Simulation summary

When one NO molecule on free-standing graphene with a hexavacancy formed by removing one six-membered ring (dissociated, chemisorbed) is calculated with r2SCAN+rVV10 (remark: one such state, which may not be the lowest), the largest shift in position of a sheet atom is 0.36 Å. We ran r2SCAN+rVV10 on one HCl molecule on monolayer h-BN (free-standing) with a bicyclic 10-atom pore, one H on each of its 8 edge atoms (the relaxed defect's two sides differ, and one is called the upper, in its physisorption well on the upper side on the way in) and found that its largest shift in position of a sheet atom is 0.41 Å and its total magnetic moment is 0.00 μB.